With r²SCAN, we obtain for Sc3GeN2 (P63/mmc) a shear modulus of 109 GPa and a Young's modulus of 263 GPa.